DFT results

When Si on Se's site in Ge4Se3S [P-1] (an ordered alloy, on the 2i site with 3 Ge neighbours at a mean 2.57 Å) is calculated with r2SCAN+rVV10, the shortest Si–Ge bond length, q = -2 is 2.46 angstrom and the off-center displacement of Si (charge state -2) is 0.09 angstrom.